monoclinic Gd₂MoO₆, (241) surface plane by r2SCAN+U -> surface energy 1.0 J/m²
ZnGaPbSb3 (Imm2), (103) surface by r2SCAN+rVV10 -> surface energy 0.5 J/m²
Rb4MgF6 (R-3c), (10-11) surface by r2SCAN+rVV10 -> surface energy 0.5 J/m²
fresnoite (Ba₂TiSi₂O₈), (001) surface plane by r²SCAN (remark: may be polar) -> surface energy 1.1 J/m²
TiCuGa₂ (P4/mmm, No. 123), (101) surface plane by r²SCAN -> surface energy 1.8 J/m²
S-phase MgCuAl₂, (170) surface plane by r²SCAN -> surface energy 1.1 J/m²
Rb₂PdSe₂ (Immm, No. 71), (011) surface plane by r2SCAN+rVV10 -> surface energy 0.4 J/m²
Mg₂Cu₃Si (P6₃/mmc, No. 194), (10-11) surface plane by r²SCAN -> surface energy 1.5 J/m²